Simulation summary

formula & symmetry & system & functional & remark & result \\
\hline
CuAu-type InGaP$_{2}$ & - & - & PBEsol & - & mass per unit volume 4.519 g/cm^3; ⟨d$_{NN}$⟩ 2.417 Å; a 3.990 Å; lattice parameter c 5.689 Å; mean distance between the phosphorus site and the 4 closest atoms 2.452 Å \\
PbHfN$_{2}$ & P4/nmm & - & PBEsol & - & cell volume per atom 15.8 Å3/atom \\
Hg$_{3}$ZnSe$_{2}$TeS & Pm & under biaxial strain of -2% in the (001) plane & PBEsol & doubtful & d$_{max}$ from Te to its first coordination shell 2.750 Å \\
LaFeO$_{3}$ & R-3c & spin polarization neglected & WC & - & average DOS within approximately ±0.2 eV of the Fermi level 1.171 states/eV per atom \\